Ba2BiTaO6 [C2/m] by PBEsol -> shortest Bi–X distance (X any atom) 2.336 Å